{"formula": "a-GaZnO (Ga:Zn = 1:5)", "case": "H atom (of a hydroxyl; nearest O at 0.972 and 2.16 Å; its O has Zn at 2.00 Å (which has 4 O), Zn at 2.11 Å (4 O), Zn at 2.14 Å (4 O)) at interstitial H (charge +1; as a hydroxyl; nearest metals Zn at 2.4 Å, Zn at 2.5 Å, Zn at 2.5 Å, Zn at 2.6 Å and Zn at 2.6 Å)", "xc": "LAK on r2SCAN geometries", "remark": "such values missed their lab check, which had only other elements; a learned potential made the glass", "²H quadrupole coupling constant C_Q [MHz]": 0.280, "electric field gradient asymmetry parameter": 0.02}
{"formula": "amorphous HfO2 with 6.7 OH per nm²", "case": "reaction Hf(NMe2)4 → HfC8H24N4(H)* (in which the surface's O-H bond parts, with what it took from the surface in brackets; Hf(NMe2)4 = tetrakis(dimethylamido)hafnium) at a full inhibitor layer of butylphosphonic acid (bound by BuPO3H2 + OH* → PC4H10O3* + H2O; 3.3 per nm²), 1.19 nm² cell", "xc": "optB88-vdW//r2SCAN+rVV10", "remark": "not checked against measurements; a product has no bond to the surface, and might desorb; one patch of a glass that a learned potential made", "reaction energy from the separated reactants to the adsorbed products [eV]": -0.11}
{"formula": "otherwise saturated Cl/Si(001)-(2×1) surface", "case": "reaction SbH3(g) → SbH2* + H* (dissociative adsorption) at the two atoms of one dimer (bare Si and bare Si), lateral cell size 2.36 nm²", "xc": "transition-state theory on HSE06-D3(BJ)//r2SCAN+rVV10", "remark": "r2SCAN+rVV10 missed its lab check on barriers", "log10 surface reaction rate constant (s⁻¹, from the adsorbed state, 400 °C)": 9.6, "log10 surface reaction rate constant (s⁻¹, from the adsorbed state, 600 °C)": 10.3, "log10 surface reaction rate constant (s⁻¹, from the adsorbed state, 800 °C)": 10.8, "log10 surface reaction rate constant (s⁻¹, from the adsorbed state, 1000 °C)": 11.1}
{"formula": "electron-impact ion-pair formation from gas-phase GeH3(SiH3) giving GeH2(SiH3)⁺ and H⁻", "xc": "ωB97M-V//ωB97X-D3(BJ)", "remark": "not checked against measurements", "thermochemical threshold Eth(0 K) [eV]": 10.09}
{"formula": "Si at the hcp Ru (21-31) twin grain boundary", "case": "solute coverage of one atom per 0.93 nm²", "xc": "r2SCAN meta-GGA", "remark": "not checked against measurements; the host has moments that may be an artifact", "free surface segregation energy E_seg (bulk Ru substitutional reference, most stable site on either fracture surface, exothermic negative) [eV]": -1.88}
{"formula": "(101)-oriented α-cristobalite SiO2 with surface concentrations of 2.4 × 10¹⁴ OSi(CH3)3/cm² and 2.4 × 10¹⁴ OH/cm²", "case": "reacted N2O (turned into CH3N2O (with CH3 from the slab, on Si)), surface concentration Γ = 0.61 nm⁻²", "xc": "r2SCAN on r2SCAN+rVV10 geometries", "remark": "one of several forms of this termination; other products may be lower", "E_vac(with adsorbate) − E_vac(without adsorbate) [eV]": 0.16}
{"formula": "Si3Ge in the P-4m2 structure with 6.25% substitution of Ge by In (7.5×10²⁰ cm⁻³)", "case": "neutral dopants arranged periodically in an ordered alloy, fixed undoped r2SCAN cell, without spin-orbit interaction", "xc": "LAK on r2SCAN geometries", "remark": "the same calculation in HSE06 missed its lab check", "optical (conductivity) effective mass of holes in the c direction (undoped host, RBA, same carrier density) [mₑ]": 0.359, "optical effective mass in the plane normal to c of the pure host with the Fermi level rigidly shifted to give the same hole density [mₑ]": 0.358}
{"formula": "a-Ga2O3", "case": "O atom (neighbours Ga at 1.83 Å (which has 4 O), Ga at 1.91 Å (5 O), Ga at 1.93 Å (6 O)), quenched sample no. 2, free of defects, convolved with a 1 eV broadening function, energies calibrated on the observed peak of ZnO", "xc": "LAK with a full core hole on r2SCAN geometries", "remark": "not checked against measurements; a learned potential made the glass", "O K-edge XAS peak cross-section (1st of 2 peaks) [Mb]": 1.31, "σ_abs at O K-edge peak 2 of 2 [Mb]": 0.60}
{"formula": "the reaction CH3C(O)CC(CH2)O* → CH3C(O)CC(CH)O* + H* on Mo(110)", "xc": "harmonic transition-state theory on r2SCAN+rVV10//rev-vdW-DF2", "remark": "the same calculation in rev-vdW-DF2 missed its lab check on barriers", "log10 of the forward rate constant in s⁻¹ at 200 °C": 5.3, "log10 of the forward rate constant in s⁻¹ at 300 °C": 6.5, "log10 of the forward rate constant in s⁻¹ at 400 °C": 7.5, "common logarithm of the rate constant of the back reaction in s⁻¹ per site, at 300 °C and unit coverages": 2.4}
{"formula": "a-InGaZnO4 obtained at a quenching rate of 270 K ps⁻¹", "case": "O atom (bonded to 3 In; 3.78 Å from the defect) at an O vacancy holding two H (charge +2; as one H on metal and a hydroxyl; the missing O was bonded to 2 In and 1 Ga; nearest metals Ga at 1.8 Å, In at 2.4 Å, Zn at 2.9 Å, In at 3.0 Å and In at 3.7 Å)", "xc": "LAK on r2SCAN geometries", "remark": "such values missed their lab check; a learned potential made the glass", "¹⁷O C_Q [MHz]": 3.51}
{"formula": "cubic RuAl", "sg": "Pm-3m, No. 221", "case": "Co_Al at the unstable stacking fault (USF) of the [001](110) slip system", "xc": "r2SCAN meta-GGA", "remark": "not checked against measurements; the reference site may not be converged; this method probably overstates the magnetism; the straight path's top, though a path that relaxes sideways is lower", "E_seg at the site nearest the fault plane, negative for binding [eV]": 0.461, "E_seg at the most stable site near the fault, negative for binding [eV]": 0.034}
{"formula": "Sc/P co-substituted rutile TiO2 (1 Sc and 1 P per 8 f.u., each replacing one Ti)", "case": "energetically most favorable arrangement found, stress-free monoclinic cell (Cm), referred to ideal rutile axes with a ≤ b", "xc": "DFT-LDA", "remark": "the same calculation in PBEsol on the r2SCAN+rVV10 structure missed its lab check", "a-axis high-frequency permittivity ε∞": 6.16, "high-frequency dielectric constant along b": 6.16, "ε∞ along c": 7.46}
{"formula": "reaction NiCp2* → Ni(Cp)* + (Cp)* on Ni-terminated δ-Ni2Si(100) (axes b < a < c) precovered with 6.4 CH3 per nm²", "case": "lateral cell area: 1.57 nm²", "xc": "harmonic transition-state theory on rev-vdW-DF2", "remark": "this method missed its lab check on clean surfaces' barriers; a lower path may have been missed; DFT didn't follow the whole path; may be too fast, as any rise to the separated fragments isn't counted", "log10 of the forward rate constant in s⁻¹ at 200 °C": -4.6, "log10 of the forward rate constant in s⁻¹ at 300 °C": -1.5, "log10 of the forward rate constant in s⁻¹ at 400 °C": 0.6, "base-10 logarithm of the reaction probability per incident gas molecule at 300 °C, if not blocked by the layer": -12.2}
{"formula": "W(110) (clean surface)", "case": "reaction HBpin → B(pin)* + H* (HBpin = pinacolborane), slab cell with a surface area of 1.13 nm²", "xc": "r2SCAN+rVV10", "remark": "this method missed its lab check on barriers", "energy barrier with respect to the adsorbed state [eV]": 0.08, "transition-state energy relative to the separated reactants [eV]": -2.20}
{"formula": "the gas-phase dissociative electron attachment e⁻ + PH(NHMe)2 → PH(NHMe) + NHMe⁻", "xc": "CCSD(T)//ωB97X-D3(BJ)", "remark": "not checked against measurements", "thermochemical threshold Eth(0 K) [eV]": 2.71}
{"formula": "gas-phase reaction cyclo[CH2CH2CH2CH2CH2] → cyclo[CH2CH2CH2CHCH] + H2", "xc": "r2SCAN-D4//PBE0-D3(BJ)", "remark": "not checked against measurements", "enthalpy of reaction at 298 K [kJ mol⁻¹]": 114.6}
{"formula": "amorphous InGaZnO_x (In/Ga/Zn molar ratio 2/1/3)", "case": "O atom (bonded to 2 In and 1 Ga at 1.82 to 2.17 Å), defect-free, melt-quenched sample 2", "xc": "r2SCAN with semicore states", "remark": "such values missed their lab check; a learned potential made the glass", "¹⁷O C_Q [MHz]": 4.69}
{"formula": "solid Bi(OtBu)3", "case": "molecular solid, space group P63, 6 formula units in the primitive cell", "xc": "r2SCAN-D4//rev-vdW-DF2", "remark": "the same calculation in rev-vdW-DF2 missed its lab check on differences between like compounds; melting and decomposition are ignored; this method overstates metal-organics' vapor pressures, on average over tenfold", "log10 of the 25 °C saturation vapor pressure in Pa": -1.1, "log10 of the 75 °C saturation vapor pressure in Pa": 1.6, "log10 of the 125 °C saturation vapor pressure in Pa": 3.6, "log10 of the 175 °C saturation vapor pressure in Pa": 5.1, "sublimation point at 1 Torr [K]": 361}
{"formula": "gaseous SiH2(AsH3)", "case": "name: (arsine)dihydridosilicon", "xc": "ωB97M-V without VV10//ωB97X-D3(BJ)", "remark": "not checked against measurements", "average static electronic dipole polarizability [Å^3]": 11.1}
{"formula": "gas-phase reaction Ti(NMe2)3(NEt2) → Ti(NHEt)(NMe2)3 + C2H4", "xc": "r2SCAN-D4//PBE0-D3(BJ)", "remark": "not checked against measurements", "enthalpy of reaction at 298 K [kJ mol⁻¹]": 82.7}
{"formula": "wurtzite AlN with Er on 50% of the cation sites", "case": "stress-free, one quasi-random Al24Er24N48 cell, lowest unconstrained path found for polarization reversal in 48 formula units", "xc": "DFT-LDA", "remark": "not checked against measurements", "ferroelectric switching barrier [meV per formula unit]": 40.0}
{"formula": "a-Si3N4 with 4.3 NH2/nm² and 4.3 NH/nm²", "case": "reaction Hf(NEtMe)4 → HfC12H32N4* (in which the surface's N-Si bond parts; Hf(NEtMe)4 = tetrakis(ethylmethylamido)hafnium), slab cell with a surface area of 2.33 nm²", "xc": "HSE06-D3(BJ)//r2SCAN+rVV10", "remark": "r2SCAN+rVV10 missed its lab check on barriers; its edge-sharing tetrahedra may be unusually reactive; one patch of a glass that a learned potential made; other bonds change too; the slab has a lower form", "energy barrier with respect to the adsorbed state [eV]": 1.46, "transition-state energy relative to the separated reactants [eV]": 0.10}
{"formula": "isolated O⁰–Ag⁰ atom pair", "case": "lowest state found, referenced to the free atoms", "xc": "scalar-relativistic PBE0", "remark": "not checked against measurements", "interaction energy at a separation of 1.1 Å [eV]": 30.08, "interaction energy at a separation of 1.2 Å [eV]": 17.58, "interaction energy at a separation of 1.3 Å [eV]": 9.721, "interaction energy at a separation of 1.4 Å [eV]": 4.878, "interaction energy at a separation of 1.5 Å [eV]": 1.866, "interaction energy at a separation of 1.6 Å [eV]": 0.040}
{"formula": "the reaction EtCpH* → (EtCp)* + H* on Ni/Si-terminated NiSi(111)", "case": "EtCpH: 1-ethylcyclopentadiene", "xc": "harmonic transition-state theory on optB88-vdW//rev-vdW-DF2", "remark": "the same calculation in rev-vdW-DF2 missed its lab check on barriers", "log10 of the forward rate constant in s⁻¹ at 200 °C": 7.6, "log10 of the forward rate constant in s⁻¹ at 300 °C": 8.6, "log10 of the forward rate constant in s⁻¹ at 400 °C": 9.3, "common logarithm of the rate constant of the back reaction in s⁻¹ per site, at 300 °C and unit coverages": 2.9, "log10 of the probability of reaction per surface impingement from the gas at 300 °C": 0.0}
{"formula": "the gas-phase reaction Al(CH3O)(CH3)2 → AlH(CH3)2 + HCHO", "xc": "ωB97M-V//PBE0-D3(BJ)", "remark": "this method missed its lab check on main-group barriers; the saddle lies below the separated products", "activation enthalpy of an individual reaction step at 298 K [kJ mol⁻¹]": 189.3}
{"formula": "wurtzite Al0.75Sc0.25N doped with Zr (6.25% of cation sites), charge-compensated by cation vacancies (2.08% of cation sites)", "case": "relaxed lattice parameters and positions (zero stress), one Al32Sc12Zr3N48 SQS, no configurational averaging", "xc": "DFT-LDA", "remark": "not checked against measurements", "lattice parameter a [Å]": 3.260, "c-axis lattice parameter [Å]": 4.858}
{"formula": "amorphous InGaZnO_x (In/Ga/Zn molar ratio 2/2/1)", "case": "In atom (bonded to 6 O at 2.07 to 2.48 Å), defect-free, melt-quenched sample 7", "xc": "HSE06 on r2SCAN geometries", "remark": "such values missed their lab check, which had only other elements; a learned potential made the glass; the sign means little, as η is near 1", "C_Q (e²qQ/h) of ¹¹⁵In [MHz]": -178}
{"formula": "C5H5 adsorbate layer on RhAl(110) terminated by both Al and Rh", "case": "lateral cell area: 1.01 nm²", "xc": "RPBE//rev-vdW-DF2", "remark": "not checked against measurements; at best metastable in rev-vdW-DF2; a forced packing, past saturation; lies above a mixture of thinner and denser layers in rev-vdW-DF2", "mean formation energy per adsorbate at 4.9 per nm², against CH4(g) and H2(g) [eV]": 7.86}
{"formula": "hydroxyl-covered (0001) face of alpha-Al2O3 bearing 15.3 bridged OH groups per square nanometre", "case": "In atom (bonded to 3 Cl, and to 2 O of the surface) of intact adsorbed InCl3, surface concentration Γ = 0.73 nm⁻²", "xc": "r2SCAN+rVV10", "d_min(In–Cl) [Å]": 2.40, "longest In–Cl bond [Å]": 2.44, "minimum adsorbate–substrate bond length d(In–O) [Å]": 2.26, "maximum bond length r_max(In–O_surf) [Å]": 2.28, "vertical position with respect to the top non-H surface atom prior to adsorption [Å]": 1.8}
{"formula": "N at the Ir(111)/TiN(001) coincidence interface", "case": "most stable interstitial site, 1.02 nm² per solute atom, 16:11 coincidence of surface unit cells, 4.3° in-plane rotation, strain in TiN of 3.6% and 0.3%", "xc": "r2SCAN meta-GGA", "remark": "not checked against measurements; an idealized interface, with no sites tried inside the TiN", "ΔE_seg from a bulk Ir interstitial site (negative = attractive) [eV]": -1.98}
{"formula": "monoclinic ZrO2", "sg": "P21/c, No. 14", "xc": "r2SCAN meta-GGA", "nearest-neighbor Zr–O distance [Å]": 2.06, "bond-stretching force constant k between Zr and its nearest O neighbor [eV/Å²]": 6.4, "Zr–O distance to the 2nd nearest O atom [Å]": 2.07, "radial Zr–O force constant kr (2nd closest neighbouring O atom) [eV/Å²]": 5.7, "distance between Zr and its 3rd closest O neighbor [Å]": 2.15, "k_stretch(Zr–O) for the 3rd nearest O [eV/Å²]": 3.5}
{"formula": "amorphous InGaZnO_x (In/Ga/Zn molar ratio 3/1/1)", "case": "In atom (bonded to 6 O; 3.09 Å from the defect) at an O vacancy holding two H (charge +2; as one H on metal and a hydroxyl; the missing O was bonded to 3 In; nearest metals In at 1.8 Å, In at 2.5 Å, In at 2.7 Å, Zn at 3.3 Å and In at 3.5 Å)", "xc": "r2SCAN meta-GGA", "remark": "not checked against measurements; a learned potential made the glass; without the cell's charged background, about 0.2 eV higher per unit of positive charge; with the core hole its sign may differ", "initial-state In 1s core-level binding energy shift relative to the In average in the defect-free film [eV]": 0.12, "ΔEB(In 1s, initial state) with respect to the same site in the defect-free cell [eV]": 0.20}